crystal  symmetry  system  method  remark  result
ordered ScIn₀.₅Ga₀.₅O₃  P3̄m1, No. 164  uniaxial [112̄0] strain of -1.5%  DFT-PBE  -  mean transverse strain 0.674 %
cubic perovskite CsCdF₃  Pm3̄m, No. 221  -  DFT-PBEsol  without LO-TO splitting  highest zone-center phonon frequency 373 cm⁻¹
LiCuH₂  R3̄m, No. 166  starting from the C2/m structure  MACE-MPA-0 (machine-learned potential)  -  volume 9.4 Å³ per atom
half-Heusler TiNiGe  F4̄3m, No. 216  -  DFT-PBEsol  -  bulk modulus 160 GPa